First-principles data

Within HSE06 hybrid DFT, the (010) surface of RaMg2S3 (space group Immm) (5.2 Å film) is found to have a conduction band minimum below the vacuum level of 2.14 eV.